Simulation summary

We ran HSE06 on the Ru_i defect in tetragonal hafnium dioxide (remark: this charge state isn't settled) and found that its dNN(Ru–O) at q = +5 is 1.88 angstrom, its dNN(Ru–O) at q = +3 is 1.98 angstrom, its dNN(Ru–O) at q = +2 is 2.02 angstrom, its dNN(Ru–O) at q = 0 is 2.02 angstrom and its dNN(Ru–O) at q = -1 is 2.10 angstrom. When the Ru_Ti defect in tetragonal perovskite barium titanium oxide is calculated with DD-RSH-CAM (remark: the perfect host is probably unstable at 0 K; this charge state isn't settled), the dNN(Ru–O) at q = +4 is 1.82 angstrom, the off-centre displacement of the Ru atom at charge +4 is 0.16 angstrom, the dNN(Ru–O) at q = +2 is 1.83 angstrom, the off-centre displacement of the Ru atom at charge +2 is 0.17 angstrom, the dNN(Ru–O) at q = +1 is 1.83 angstrom and the off-centre displacement of the Ru atom at charge +1 is 0.14 angstrom. We ran r2SCAN on the Ru_Sr defect in cubic perovskite strontium titanium oxide (remark: this charge state isn't settled) and found that its dNN(Ru–O) at q = +4 is 1.64 angstrom, its off-centre displacement of the Ru atom at charge +4 is 0.95 angstrom, its dNN(Ru–O) at q = +2 is 1.92 angstrom and its off-centre displacement of the Ru atom at charge +2 is 1.03 angstrom. When the Ru_Y defect in C-type yttrium(III) oxide (8a site, CN = 6 (O), d_avg = 2.28 Å) is calculated with r2SCAN, the dNN(Ru–O) at q = +3 is 1.95 angstrom, the off-centre displacement of the Ru atom at charge +3 is 0.00 angstrom, the dNN(Ru–O) at q = -1 is 2.25 angstrom, the off-centre displacement of the Ru atom at charge -1 is 0.00 angstrom, the dNN(Ru–O) at q = -3 is 2.16 angstrom and the off-centre displacement of the Ru atom at charge -3 is 1.14 angstrom. When the Ru_Sn defect in cassiterite (stannic oxide) is calculated with DD-RSH-CAM, the dNN(Ru–O) at q = +2 is 1.88 angstrom, the off-centre displacement of the Ru atom at charge +2 is 0.13 angstrom, the dNN(Ru–O) at q = +1 is 1.94 angstrom, the off-centre displacement of the Ru atom at charge +1 is 0.00 angstrom, the dNN(Ru–O) at q = 0 is 1.99 angstrom and the off-centre displacement of the Ru atom at charge 0 is 0.00 angstrom. We ran r2SCAN on Ru on Te's site in α-TeO2 (P41212) (remark: this charge state isn't settled) and found that its dNN(Ru–O) at q = 0 is 1.85 angstrom, its off-centre displacement of the Ru atom at charge 0 is 0.23 angstrom, its dNN(Ru–O) at q = -1 is 1.94 angstrom, its off-centre displacement of the Ru atom at charge -1 is 0.54 angstrom, its dNN(Ru–O) at q = -3 is 1.99 angstrom and its off-centre displacement of the Ru atom at charge -3 is 0.20 angstrom. When the Ru_Be defect in bromellite (beryllia) is calculated with DD-RSH-CAM, the dNN(Ru–O) at q = 0 is 2.01 angstrom, the off-centre displacement of the Ru atom at charge 0 is 0.25 angstrom, the dNN(Ru–O) at q = -1 is 2.06 angstrom, the off-centre displacement of the Ru atom at charge -1 is 0.04 angstrom, the dNN(Ru–O) at q = -2 is 1.97 angstrom and the off-centre displacement of the Ru atom at charge -2 is 0.36 angstrom. When the Ru_Nb defect in ferroelectric LN (R3c) is calculated with r2SCAN, the dNN(Ru–O) at q = +3 is 1.76 angstrom, the off-centre displacement of the Ru atom at charge +3 is 0.10 angstrom, the dNN(Ru–O) at q = +1 is 1.82 angstrom, the off-centre displacement of the Ru atom at charge +1 is 0.07 angstrom, the dNN(Ru–O) at q = 0 is 1.88 angstrom and the off-centre displacement of the Ru atom at charge 0 is 0.08 angstrom. When the Ru_La defect in A-lanthanum(III) oxide is calculated with DD-RSH-CAM, the dNN(Ru–O) at q = -1 is 1.95 angstrom, the off-centre displacement of the Ru atom at charge -1 is 1.08 angstrom, the dNN(Ru–O) at q = -2 is 2.04 angstrom, the off-centre displacement of the Ru atom at charge -2 is 1.19 angstrom, the dNN(Ru–O) at q = -3 is 2.11 angstrom and the off-centre displacement of the Ru atom at charge -3 is 1.29 angstrom. When the Ru_Al defect in rhombohedral lanthanum aluminum oxide is calculated with DD-RSH-CAM, the dNN(Ru–O) at q = +3 is 1.90 angstrom, the off-centre displacement of the Ru atom at charge +3 is 0.00 angstrom, the dNN(Ru–O) at q = +2 is 1.90 angstrom, the off-centre displacement of the Ru atom at charge +2 is 0.00 angstrom, the dNN(Ru–O) at q = +1 is 1.91 angstrom and the off-centre displacement of the Ru atom at charge +1 is 0.00 angstrom. We ran DD-RSH-CAM on Ru on Pb's site in tetragonal PbTiO3 (P4mm) and found that its dNN(Ru–O) at q = +4 is 1.58 angstrom, its off-centre displacement of the Ru atom at charge +4 is 0.79 angstrom, its dNN(Ru–O) at q = +1 is 1.93 angstrom, its off-centre displacement of the Ru atom at charge +1 is 1.14 angstrom, its dNN(Ru–O) at q = 0 is 2.01 angstrom and its off-centre displacement of the Ru atom at charge 0 is 1.19 angstrom. We ran DD-RSH-CAM on the Ru_Y defect in rhombohedral yttrium oxyfluoride and found that its dNN(Ru–O) at q = +3 is 1.72 angstrom, its off-centre displacement of the Ru atom at charge +3 is 0.29 angstrom, its dNN(Ru–O) at q = +2 is 1.74 angstrom, its off-centre displacement of the Ru atom at charge +2 is 0.29 angstrom, its dNN(Ru–O) at q = +1 is 1.87 angstrom and its off-centre displacement of the Ru atom at charge +1 is 0.29 angstrom. When the Ru_Pb defect in PZT 50/50 (R3m) (3a site, CN = 9 (O), d_avg = 2.77 Å) is calculated with r2SCAN (remark: this charge state isn't settled), the dNN(Ru–O) at q = +5 is 1.64 angstrom, the off-centre displacement of the Ru atom at charge +5 is 1.02 angstrom, the dNN(Ru–O) at q = +4 is 1.63 angstrom, the off-centre displacement of the Ru atom at charge +4 is 0.96 angstrom, the dNN(Ru–O) at q = +2 is 1.91 angstrom and the off-centre displacement of the Ru atom at charge +2 is 0.86 angstrom. When the Ru_Ge defect in α-quartz germanium oxide (P3121) is calculated with DD-RSH-CAM, the dNN(Ru–O) at q = +1 is 1.75 angstrom, the off-centre displacement of the Ru atom at charge +1 is 0.21 angstrom, the dNN(Ru–O) at q = 0 is 1.81 angstrom, the off-centre displacement of the Ru atom at charge 0 is 0.22 angstrom, the dNN(Ru–O) at q = -1 is 1.91 angstrom and the off-centre displacement of the Ru atom at charge -1 is 0.31 angstrom. We ran DD-RSH-CAM on interstitial Ru in Cu2O (Pn-3m) (remark: this charge state isn't settled) and found that its dNN(Ru–O) at q = +3 is 1.97 angstrom. When the Ru_Ti defect in rutile (titania) is calculated with HSE06, the dNN(Ru–O) at q = +1 is 1.92 angstrom, the off-centre displacement of the Ru atom at charge +1 is 0.00 angstrom, the dNN(Ru–O) at q = 0 is 1.94 angstrom, the off-centre displacement of the Ru atom at charge 0 is 0.00 angstrom, the dNN(Ru–O) at q = -1 is 2.00 angstrom and the off-centre displacement of the Ru atom at charge -1 is 0.00 angstrom.